| compound | symmetry | functional | remark | result |
|---|---|---|---|---|
| LiDy2CuO2Se2 | P-4m2 | r2SCAN | 4f levels left out | energy above hull 9 meV/atom; density 7.41 g/cm³ |
| SrLa5Au6 | Cmmm | r2SCAN | - | states at the Fermi level 0.75 per eV per atom |